First-principles data

gas-phase reaction Zn(iPr-amd)(C2H5) → ZnH(iPr-amd) + C2H4, iPr-amd: N,N'-diisopropylacetamidinate; ωB97M(2)//PBE0-D3(BJ) (remark: not checked against measurements); reaction enthalpy at 298 K 101.1 kJ mol⁻¹
the gas-phase ligand exchange Al(CH3CH(CH3)O)(CH3)2 + SiH3N(CH3)2 → Al(N(CH3)2)(CH3)2 + SiH3OCH(CH3)2; collision-limit rate theory on ωB97M-V//ωB97X-D3(BJ) (remark: not checked against measurements; no saddle was found, and the real rate may be far lower); decadic logarithm of an upper limit on the probability that a collision results in reaction at 100 °C in the high-pressure limit -1.7; decadic logarithm of an upper limit on the probability that a collision results in reaction at 200 °C in the high-pressure limit -1.5; decadic logarithm of an upper limit on the probability that a collision results in reaction at 300 °C in the high-pressure limit -1.3; decadic logarithm of an upper limit on the probability that a collision results in reaction at 400 °C in the high-pressure limit -1.2
gas-phase reaction MoCp2H2 + NH3 → MoCpH2(NH2) + CpH; transition-state theory on PBE0-D3(BJ) (remark: not checked against measurements; the saddle lies below the separated products; a ground state's spin is unsure; the barrier from the reactants' complex may be much higher); decadic logarithm of the rate per molecule (s⁻¹) at T = 200 °C with 100 Pa of the co-reactant -19.4; decadic logarithm of the rate per molecule (s⁻¹) at T = 300 °C with 100 Pa of the co-reactant -15.5; decadic logarithm of the rate per molecule (s⁻¹) at T = 400 °C with 100 Pa of the co-reactant -12.8
In segregant at the coincidence interface between Cu(111) and β-Si$_{3}$N$_{4}$(0001), substituting at the Cu site of greatest compression, areal density one solute per 0.50 nm², 9:1 cell matching, rotation angle 0°, Si$_{3}$N$_{4}$ in-plane strains of -0.3% and -0.3%; r²SCAN (remark: not checked against measurements; an idealized interface, with no sites tried inside the Si3N4); energy of the segregated solute minus that of the solute on a substitutional site in bulk Cu 0.08 eV
pseudomorphic Au/Al(100), film thickness 1 ML; r2SCAN+rVV10; work function Φ 4.84 eV; d$_{min}$(first layer–Al_sub) 2.68 Å; abs(μ$_{spin}$) per atom (Hirshfeld, top layer) 0.00 μ_B; d-band centre of the outermost atomic layer, referenced to the Fermi energy -4.85 eV
CH$_{2}$F$_{2}$ on H-terminated Si$_{0.5}$Ge$_{0.5}$(100)-(2×1), with one H per dimer atom, molecular adsorption, coverage 0.82 nm⁻²; r2SCAN+rVV10 (remark: not checked against measurements; one random arrangement of the alloy); adsorption energy E$_{ads}$ (negative = exothermic) -0.22 eV
dried amorphous SiO2, with strained, exposed Si and 1.4 free OH per nm², N atom (in C6H16HfN2; bonded to 2 C and Hf, and to Si of the surface) of reacted Hf(NEtMe)4 (split into C6H16HfN2 (on O and Si) and 2 × C3H8N (on Si)), coverage 0.69 per nm²; r2SCAN ΔSCF on r2SCAN+rVV10 geometries (remark: not checked against measurements; one small patch, and a learned potential made the glass; the surface is metastable, as it has a lower form; other products may be lower); N 1s CLS (reference: N bound to 2 C and 1 Hf in gas-phase TEMAHf) 1.75 eV; initial-state term ΔE$_{init}$ of the N 1s binding-energy shift from N with 2 C and one Hf as nearest neighbours in Hf(NEtMe)4 vapour 2.16 eV; N 1s core-level shift (final-state part only) vs. N bonded to 2 C and Hf in gas-phase tetrakis(ethylmethylamino)hafnium -0.41 eV
gas-phase reaction Ge(NEt2)4 → Ge(NHEt)(NEt2)3 + C2H4; ωB97M(2)//PBE0-D3(BJ) (remark: not checked against measurements); reaction enthalpy at 298 K 73.7 kJ mol⁻¹
pseudomorphic Al on Nb(100); PBEsol (remark: the same calculation in r2SCAN+rVV10 missed its lab check on wetting); film growth energy per atom for ML 1 with unstrained bulk metal as the reference (negative sign = wetting) -1.24 eV; differential formation energy per atom of monolayer 2 (reference: unstrained bulk metal) 0.23 eV; differential formation energy per atom of monolayer 3 (reference: unstrained bulk metal) -0.10 eV; Δγ for the first monolayer, bulk-metal reference -1.85 J m⁻²; −E$_{ads}$ per atom for the first monolayer, relative to free atoms (positive = bound) 5.05 eV; energy per film atom to move the first monolayer from on top of the substrate to just below its top layer 1.24 eV
gaseous IrBr3, name: iridium tribromide; ωB97M-V without VV10//ωB97X-D3(BJ); permanent dipole moment (PDM) 0.66 D
180° domain wall on (100) in ferroelectric orthorhombic Pca2_1 Hf$_{0.5}$Zr$_{0.5}$O$_{2}$ with Y substituted for Hf at the wall, with the tetragonal pattern reversed and the polar layers in register, cations ordered in planes that alternate along c, charge -1, defect at (0, 0, 0) of the non-polar parent's cell, one defect per 51 Å² of wall, wall moving with oxygen crossing the cation plane; HSE06 on r2SCAN+rVV10 geometries (remark: not checked against measurements; uncorrected for its images' field, which can attract the wall); barrier to the wall stepping through the defect in the more favourable direction 0.031 eV; domain-wall step barrier through the defect, harder direction 0.201 eV; overall DW propagation barrier across the defect site (easier direction) 0.253 eV; overall DW propagation barrier across the defect site (harder direction) 0.254 eV
gas-phase dissociative electron attachment e⁻ + HfCp(NH2) → HfCp⁻ + NH2; ωB97M-V//ωB97X-D3(BJ) (remark: not checked against measurements; spin-contaminated); thermochemical onset at 0 K 4.29 eV
zinc blende indium phosphide [F$\bar{4}$3m], interstitial nickel ($\mathrm{Ni_{i}}$), charge state 0, 1×10²⁰ defects per cm³; r2SCAN + T-matrix and Boltzmann transport (remark: this method missed its lab check); lattice thermal conductivity at 300 K with defect scattering from force-constant changes only (defect mass neglected) 29.5 W m-1 K-1
the reaction MoO2* → MoO* + O* on Mo(110) precovered with 10.7 O per nm², 1.12 nm² cell; harmonic transition-state theory on optB88-vdW//rev-vdW-DF2 (remark: the same calculation in rev-vdW-DF2 missed its lab check on clean surfaces' barriers; the layer rearranges into a higher form than its reference, and a lower one may exist; an adsorbed state may be short-lived; the layer has a lower arrangement that the search missed; the barrier may be too high, as the path starts above the reactants' lowest state; the saddle has no imaginary mode on a rigid slab; the barrier may be too low, as DFT didn't follow the whole path); log10 k$_{b}$ (s⁻¹ per site, unit coverages) at 300 °C 0.0
O vacancy near the interface of an amorphous HfO$_{2}$ layer on a WSe$_{2}$ monolayer, interface 2, depth 1.5 Å into a-HfO$_{2}$, 3 hafnium neighbors; HSE06+D3(BJ) (remark: one site in one model); total spin moment in charge state 0 0.00 μ_B; closest Hf–Hf distance across the vacancy at charge 0 3.17 Å
step in which adsorbed IrF$_{6}$ and adsorbed B react to give adsorbed IrF$_{5}$ and adsorbed BF on Ir(111); harmonic transition-state theory on r2SCAN+rVV10//rev-vdW-DF2 (remark: the same calculation in rev-vdW-DF2 missed its lab check on barriers; the saddle is only one stage's, and another may be higher; DFT didn't follow the whole path); 200 °C forward rate constant per site at unit coverages, log10(k/s⁻¹) 6.6; 300 °C forward rate constant per site at unit coverages, log10(k/s⁻¹) 7.6; 400 °C forward rate constant per site at unit coverages, log10(k/s⁻¹) 8.3; log10 k$_{b}$ (s⁻¹ per site, unit coverages) at 300 °C -18.2
amorphous Si3N4 with 4.3 NH2 and 4.3 NH per nm², reaction MoO2Br2 → MoO2Br2* (in which the surface's Si-N bond parts) at a full inhibitor layer of acetic acid (bound by AcOH + NH2* → C2H3O2* + NH3; 4.3 per nm²), 1.16 nm² cell; r2SCAN+rVV10 (remark: one patch of a glass that a learned potential made; the slab has a lower form); transition-state O–Si distance (reacting atoms) 1.83 Å; transition-state Si–N distance (reacting atoms) 2.10 Å; transition-state Mo–N distance (reacting atoms) 2.10 Å
decomposition SiHI* → SiH* + I* over Si-terminated IrSi(011), indexed with b < a < c; RPBE//rev-vdW-DF2; activation barrier relative to the adsorbed reactant 0.41 eV
4H-silicon carbide, pair made of chlorine replacing carbon and interstitial nitrogen ($\mathrm{Cl_{C}}$–$\mathrm{N_{i}}$), 4H polytype, charge 0, Cs symmetry, local vibrational mode: the only one found about its light atoms; HSE06 at r2SCAN's lattice; mode frequency (harmonic) 1175 cm⁻¹
theta-alumina, aluminum–oxygen divacancy ($\mathrm{V_{Al}}$–$\mathrm{V_{O}}$), charge +1, spin 1, on the Al site with 4 O at a mean 1.77 Å and the O site with 3 Al at a mean 1.83 Å, about C1 symmetry, nucleus: Al with 6 O at 1.82 to 1.95 Å, part of the defect, 3.57 Å from the atom with the most spin; r2SCAN on HSE06 geometries (remark: the isotropic part lacks core polarization); isotropic ²⁷Al HFCC -10.7 MHz; b(²⁷Al) = (A$_{∥}$ − A$_{iso}$)/2 0.30 MHz
pseudomorphic Os/Fe(100); RPBE (remark: the same calculation in r2SCAN+rVV10 missed its lab check on wetting); film growth energy per atom for ML 1 with unstrained bulk metal as the reference (negative sign = wetting) 0.69 eV; differential formation energy per atom of monolayer 2 (reference: unstrained bulk metal) 0.36 eV; differential formation energy per atom of monolayer 3 (reference: unstrained bulk metal) 0.26 eV; Δγ for the first monolayer, bulk-metal reference 1.35 J m⁻²; −E$_{ads}$ per atom for the first monolayer, relative to free atoms (positive = bound) 6.90 eV; energy per film atom to move the first monolayer from on top of the substrate to just below its top layer -0.28 eV
surface reaction SiH$_{3}$SiH$_{2}$_ads → SiH$_{3}$_ads + SiH$_{2}$_ads over Ru(0001); harmonic transition-state theory on rev-vdW-DF2 (remark: this method missed its lab check on barriers); log10 k$_{b}$ (s⁻¹ per site, unit coverages) at 300 °C 8.4
monoclinic hafnium oxide, lanthanum replacing hafnium ($\mathrm{La_{Hf}}$), charge 0, spin 1/2, about C1 symmetry, nucleus: O with 3 Hf at 2.05 to 2.14 Å, 4.93 Å from the atom with the most spin; HSE06; smallest-magnitude principal value of the ¹⁷O hyperfine tensor 0.36 MHz; intermediate-magnitude principal value of the ¹⁷O hyperfine tensor 0.45 MHz; largest-magnitude principal value of the ¹⁷O hyperfine tensor -7.40 MHz; A$_{iso}$^core(¹⁷O) 2.04 MHz
an adatom of As on free-standing monolayer arsenene (buckled honeycomb); rev-vdW-DF2 (remark: depends on the cell's size; not checked against measurements); binding energy of the free neutral atom to the sheet (positive if bound) 1.69 eV
Si-site Ti at the (113) twin boundary in the C54 phase of TiSi$_{2}$, substituting on the most compressed Si site, one antisite atom per 0.72 nm², with a the shortest axis and c the longest; r²SCAN (remark: not checked against measurements; the antisite atom relaxes over 1 Å off that site); segregation energy relative to a substitutional site in bulk TiSi$_{2}$ (negative = favorable segregation) 0.42 eV
Si(111) slab with every first-layer Si terminated by a single CH$_{3}$, O atom (bonded to 2 Si of the surface) of reacted H2O2 (split into H2O (with no bond to the surface) and O (on Si)), surface coverage 0.87 nm⁻²; PBEsol ΔSCF on r2SCAN+rVV10 geometries (remark: not checked against measurements; other products may be lower); O 1s XPS chemical shift vs. O bonded to both H and O in the free H$_{2}$O$_{2}$ molecule -6.07 eV
FeB-type titanium monosilicide, r2SCAN-relaxed structure, b < c < a; r2SCAN + Boltzmann transport with a constant relaxation time (remark: this method missed its lab check on Hall coefficients for a constant mean free path; a component's sign depends on the scattering that is assumed); 295 K ordinary Hall coeff. (low field, B along a, − for electrons, + for holes) -11.3 ×10⁻¹⁰ m³/C; ordinary Hall coefficient for B ∥ b and ω$_{cτ}$ ≪ 1 at 295 K (R$_{H}$ < 0 for electrons) -25.7 ×10⁻¹⁰ m³/C; low-field ordinary R$_{H}$ (295 K, H ∥ c) -2.88 ×10⁻¹⁰ m³/C; direction-averaged initial slope dρ_H/dB of the ordinary Hall resistivity at 295 K (negative if electron-like) -13.3 ×10⁻¹⁰ m³/C
HfZrO4 [Pc], W on Hf's site, an ordered alloy, in its lowest form at each charge; HSE06 (remark: the supercell may bias an open shell's anisotropy; not checked against measurements); biaxial strain coefficient of the formation energy ((001) plane, tensile strain positive) in charge state +1, Fermi energy at the valence-band maximum 82 meV/%; dE_f/dε (uniaxial stress ∥ [100], tensile ε > 0, q = +1, E$_{F}$ = E$_{VBM}$) 2 meV/%
HfSiO$_{4}$ glass, reaction Hf-O + H2O → Hf-OH + H-O of one molecule with one Hf-O bond, one site picked for a low-lying product, d(Hf–O) = 1.87 Å, ∠Hf–O–Hf = 149°, attacked Hf bound to 6 O, leaving O to 2 Hf; r2SCAN+rVV10 (remark: this method missed its lab check on reaction energies; a learned potential made the glass; other bonds change too; the search is unsure in glasses with a metal; the molecule splits at another bond first; the attacked bond doesn't fully break); E(product) − E(empty glass) − E(free molecule) -1.78 eV
Ca-doped m-HfO$_{2}$ (P21/c), 3.12 cat% Ca, with 1.56% compensating O vacancies, in-plane cell vectors of the polar phase's (111) plane scaled by -1% biaxial strain, own orientation of lowest energy, one special quasi-random Hf$_{31}$CaO$_{63}$ cell; r2SCAN+rVV10 (remark: the monoclinic phase is strongly distorted); V/N$_{cation}$ 34.61 Å3; mean in-plane stress (tensile positive) -0.3 GPa
amorphous Si2N2O with 1.7 NH2, 3.4 OH and 3.4 NH per nm², reaction N-H* + Ru(tmm)(CO)3 → N-Ru(CO)3(tmm·H)* (Ru(tmm)(CO)3 = tricarbonyl(trimethylenemethane)ruthenium), 1.18 nm² cell, gas at 10 Pa; transition-state theory on ωB97M-V//r2SCAN+rVV10 (remark: r2SCAN+rVV10 missed its lab check on sticking probabilities; a lower path may exist; its edge-sharing tetrahedra may be unusually reactive; one patch of a glass that a learned potential made; the slab has a lower form; with estimated vibrations); log10(k/s⁻¹) from the adsorbed state at 250 °C -3.6
β polymorph of Ga$_{2}$O$_{3}$ (C2/m) with 9.5×10²⁰ tantalum atoms per cm³ in place of 2.5% of its gallium atoms, neutral dopant in a periodic supercell, site coordinated by 6 O, undoped r2SCAN lattice parameters, without SOC; LAK on r2SCAN geometries (remark: not checked against measurements); mean energy of the second-lowest majority-spin Ta d level in the conduction band (above the valence band edge) 4.91 eV; bottom of the second-lowest majority-spin Ta d level in the conduction band (above the valence band edge) 4.83 eV; top of the second-lowest majority-spin Ta d level in the conduction band (above the valence band edge) 5.03 eV; filling of the second-lowest majority-spin Ta d level in the conduction band 0.0 %; share on Ta of the second-lowest majority-spin Ta d level in the conduction band 72 %